Compound & Space group & Case & Method & Remark & Result \\
\hline
a-InZnO (In:Zn = 1:1) & - & O atom (bonded to 1 In and 3 Zn; 3.25 Å from the defect) at interstitial H (charge +1; as a hydroxyl; nearest metals Zn at 2.5 Å, Zn at 2.5 Å, In at 2.8 Å, In at 2.9 Å and In at 3.1 Å) & LAK on r2SCAN geometries & such values missed their lab check; a learned potential made the glass & quadrupole coupling C_Q of ¹⁷O -1.86 MHz \\
CH₃C(CH)N* dissociation to CH₃C(C)N* + H* at the (321) surface of molybdenum & - & - & rev-vdW-DF2 & this method missed its lab check & activation barrier from the adsorbed reactant 0.76 eV \\
the gas-phase dissociative electron attachment e⁻ + MgH(OH) → Mg(OH) + H⁻ & - & - & r2SCAN-D4//ωB97X-D3(BJ) & not checked against measurements & thermochemical threshold energy at 0 K 2.15 eV \\
amorphous InGaZnO₄ generated with a cooling rate of 3 K/ps & - & O atom (bonded to 3 In and 1 Zn; 3.96 Å from the defect) at interstitial H (charge -1; as a hydroxyl; nearest metals Ga at 2.4 Å, In at 2.5 Å, In at 2.8 Å, In at 3.2 Å and Zn at 3.3 Å) & LAK on r2SCAN geometries & such values missed their lab check; a learned potential made the glass; it may ionize in a larger cell; metals trap two of the electrons, and in HSE06 such forms are almost never as stable as charge +1; includes a lasting rearrangement of the glass & quadrupole coupling C_Q of ¹⁷O 4.58 MHz \\
beta-Ga₂O₃ & C2/m & point defect C_O, charge -1, at a 3-fold site of O, Cs symmetry, local vibrational mode: the highest of 2 & RPBE at r2SCAN's lattice & its lab check passed, but had no case like this & harmonic wavenumber 897 cm-1 \\
amorphous indium gallium zinc oxide with an atomic ratio of In:Ga:Zn = 1:4:1 & - & O atom (bonded to 3 Ga; 2.63 Å from the defect) at interstitial H (charge -1; as a hydroxyl; nearest metals Ga at 2.4 Å, Zn at 2.5 Å, Zn at 2.5 Å, Ga at 2.8 Å and In at 3.0 Å) & LAK on r2SCAN geometries & such values missed their lab check; a learned potential made the glass; it may ionize in a larger cell; metals trap two of the electrons, and in HSE06 such forms are almost never as stable as charge +1 & quadrupole coupling C_Q of ¹⁷O 4.43 MHz \\
P21/c-phase ZrO₂ with 3.12% of the cation sites taken by Nb and 1.56% of the anion sites taken by N & - & relaxed lattice parameters and positions (zero stress), one Zr₃₁NbO₆₃N SQS, no configurational averaging & r2SCAN+rVV10 & not checked against measurements & energy relative to the polar Pca21 phase -36.9 meV per formula unit \\
unmodified copper (111) & - & ordered monolayer of the alcohol C4H10O (R-OH → RO* + ½ H2, R = butyl), surface density 3.64 molecules per nm², 1 in each cell & rev-vdW-DF2 & this kind of calculation missed its lab check; such changes were mostly too negative & change in work function on coating -1.50 eV \\
α-SnO & P4/nmm & point defect F_O, charge +1, atom: O with 4 Sn at 2.15 to 2.26 Å, 3.9 Å from the defect & HSE06 ΔSCF on r2SCAN geometries & such values missed their lab check & core-level O 1s binding-energy shift (relative to the perfect crystal) 0.34 eV \\
freestanding (101)-oriented HfO₂ thin film 8 cation layers thick, cut from the ferroelectric orthorhombic Pca2_1 phase & - & polar axis ∥ c, surface O-to-F exchange (2 F per O) at a coverage of 2 exchanged O per 36 Å² on each face & r2SCAN on r2SCAN+rVV10 geometries & not checked against measurements; it may have no barrier to the lower form; only metastable & vacuum level at the polarization's positive face minus that at its negative face -1.64 eV \\
Ag⁻ production from gas-phase AgO by electron attachment with O atom loss & - & - & CCSD(T)//ωB97X-D3(BJ) & not checked against measurements & thermochemical threshold energy at 0 K 0.65 eV \\
Ge-substituted 4H-SiC (P63mc, 2.78% of C atoms replaced, dopant density 1.3×10²¹ cm⁻³) & - & neutral dopant in a periodic supercell, quasi-cubic site with 4 Si neighbors, undoped r2SCAN lattice parameters, 3m site symmetry, without SOC & LAK on r2SCAN geometries & not checked against measurements; another form is close in energy, and other methods may prefer it; the valence band edge is ill-defined & calculated mean energy of the lowest impurity band in the gap (above the valence band edge) 0.21 eV; calculated bottom of the lowest impurity band in the gap (above the valence band edge) -0.04 eV; calculated top of the lowest impurity band in the gap (above the valence band edge) 0.72 eV; filling of the lowest impurity band in the gap 100 %; share on Ge of the lowest impurity band in the gap 26 %; share on Ge's neighbors of the lowest impurity band in the gap 18 % \\
O + Rb system (two neutral atoms in free space) & - & most stable electronic state found & scalar-relativistic r2SCAN & - & highest occupied orbital energy (0.45 Å apart) -4.21 eV; highest occupied orbital energy (0.5 Å apart) -3.75 eV; highest occupied orbital energy (0.6 Å apart) -3.10 eV; highest occupied orbital energy (0.7 Å apart) -2.73 eV; highest occupied orbital energy (0.8 Å apart) -2.54 eV; highest occupied orbital energy (0.9 Å apart) -2.44 eV \\
amorphous In-Ga-Zn oxide (In:Ga:Zn = 1:3:6) & - & O atom (bonded to 2 Ga and 1 Zn at 1.79 to 2.12 Å), defect-free, quenched sample 3 & r2SCAN with semicore states & such values missed their lab check; a learned potential made the glass & quadrupole coupling C_Q of ¹⁷O -4.84 MHz \\
O vacancy with added H near the amorphous SiO₂/amorphous InGaZnO₄ interface (model 2) & - & 6.6 Å from interface 1 on the amorphous InGaZnO₄ side & r2SCAN & one site in one model; a nearby site is lower; a lower state of another sort isn't counted; a lower structure may be missing; the passivant doesn't stay bonded at the defect; includes a wider rearrangement of the stack; its depth differs with its charge; not checked against measurements & passivation reaction energy (negative if exothermic) exchanging atoms with H2 molecules (Fermi level at mid-gap of amorphous InGaZnO4) -3.01 eV \\
single Ir adatom on 1.5% biaxially tensile-strained Rh(111) & - & - & PBEsol & the same calculation in r2SCAN+rVV10 missed its lab check on metal adatoms; functionals disagree on its spin & adsorption energy from the free atom (negative if bound) -6.035 eV \\
gaseous Fe(guan)3 & - & guan: N,N'-diisopropyl-2-dimethylamidoguanidinato & ωB97M-V//PBE0-D3(BJ) & a ground state's spin is unsure & energy of the doublet relative to the sextet 35.8 kJ/mol; energy of the quartet relative to the sextet 54.2 kJ/mol \\
intralayer N interstitial in free-standing monolayer WSi₂N₄ & - & - & HSE06 & the same atoms are lower as another defect; an unsure charge correction; such values missed their lab check & transition level above valence band (-1/-2) 3.22 eV; transition level below conduction band (-1/-2) -0.58 eV; transition level relative to the vacuum level (-1/-2) -2.26 eV \\
gas-phase reaction Cu(acac)(SMe2) → Cu(acac) + Me2S & - & acac: acetylacetonato & ωB97M(2)//PBE0-D3(BJ) & this method missed its lab check & bond dissociation enthalpy at 298 K 137.3 kJ/mol \\
amorphous Al2O3 with 7.2 OH per nm² & - & reaction O-H* + WCl5 → O-WCl4* + HCl, 1.11 nm² cell, gas at 10 Pa & transition-state theory on HSE06-D3(BJ)//r2SCAN+rVV10 & r2SCAN+rVV10 missed its lab check on sticking probabilities; a lower path may exist; includes a surface proton's move; one patch of a glass that a learned potential made; the adsorbed molecule has a nearly broken bond; the slab has a lower form; with estimated vibrations & log10 of the net rate per site in s⁻¹, ignoring competing reactions (150 °C) 3.0; log10 of the net rate per site in s⁻¹, ignoring competing reactions (250 °C) 4.0; log10 of the net rate per site in s⁻¹, ignoring competing reactions (350 °C) 4.0; log10 of the net rate per site in s⁻¹, ignoring competing reactions (450 °C) 4.0 \\
cubic diamond (C) & - & point defect Pd_C & r2SCAN & the spin is unsure & unpaired electrons (charge +2) 0.0; unpaired electrons (charge +1) 1; unpaired electrons (charge -2) 2; local moment on the Pd atom (charge +1, in its PAW sphere) 0.33 μB; local moment on the Pd atom (charge -2, in its PAW sphere) 0.69 μB \\
reaction CH₃C(C)C(C)CH* + O* → CH₂C(C)C(C)CH* + OH* on the Ru(101̄1) surface & - & - & r2SCAN+rVV10//rev-vdW-DF2 & not checked against measurements & reaction energy (each species adsorbed separately) 0.29 eV \\
the gas-phase dissociative ionization e⁻ + AlMe(PH3) → Al(PH3) + CH3⁺ + 2 e⁻ & - & - & CCSD(T)//ωB97X-D3(BJ) & not checked against measurements & thermochemical threshold energy at 0 K 12.67 eV \\
Mo-substituted orthorhombic Pca2_1 HfO₂ (Mo on 6.25% of cation sites) compensated by vacancies on 3.12% of cation sites & - & stress-free, single Hf₂₉Mo₂O₆₄ special quasirandom structure, lowest-barrier path found without constraints for polarization reversal in 32 formula units & r2SCAN & not checked against measurements; the saddle is unconfirmed & switching barrier 42.7 meV per formula unit \\